Formula	System	Method	Remark	Energy of the transition state relative to the neutral dangling bond alone and H2O in the gas [eV]	Energy of the final state relative to the neutral dangling bond alone and H2O in the gas [eV]
Si dangling bond bonded to two C atoms and one N atom near the interface between nitrided SiO2 and 4H-SiC(11-20)	0.6 Å into the 4H-SiC from interface 1, total charge 0, reaction: Si• + H2O → Si-OH + H	RPBE	one path at one site in one model; the bonds that change differ from those named; not checked against measurements	1.24	0.63